DFT results

ScTaC2 in P63/mmc, -1% biaxial strain in the (11-20) plane; PET-OMat-S (machine-learned potential); energy relative to the unstrained structure 3.166 meV/atom; mean in-plane stress σ_∥ (positive = tensile) -4.358 GPa